DFT results

In2GaAs2Sb (P1) / PBEsol (remark: doubtful: it relaxed to a cell whose proportions differ from the given one's by over 8%) / maximum zone-centre vibrational frequency of the computational cell: 243.5 1/cm
Hf2ZrN4 (C2/m) / r²SCAN / maximum zone-centre vibrational frequency of the computational cell: 754.7 1/cm / mixing energy relative to Hf3N4 and Zr3N4 in the C2/m structure: 2.898 meV per atom
TiNb5W2Al4 (I4mm) / MACE-MPA-0 (machine-learned potential) / maximum zone-centre vibrational frequency of the computational cell: 306.9 1/cm / mixing energy relative to Ti3WAl2 and Nb3WAl2 in the P4/mmm structure: 1.303 meV per atom
ScSbGa2O6 (Pcc2) / HSE06 / maximum zone-centre vibrational frequency of the computational cell: 746.2 1/cm
Ni4InSn7 (P-43m) / PBEsol / maximum zone-centre vibrational frequency of the computational cell: 191.0 1/cm
zircon-type ScVO4 (I41/amd) / PBEsol / maximum zone-centre vibrational frequency of the computational cell: 921.7 1/cm
LaTaO4 (C2/c) / HSE06 / maximum zone-centre vibrational frequency of the computational cell: 814.9 1/cm
cadmium telluride (Cm) / PBEsol / maximum zone-centre vibrational frequency of the computational cell: 151.6 1/cm